Calculated properties

| Compound | Space group | Theory | net magnetization [μ_B/atom] |
|---|---|---|---|
| BaAu2SiSe4 | I222 | r2SCANh | 0.00 |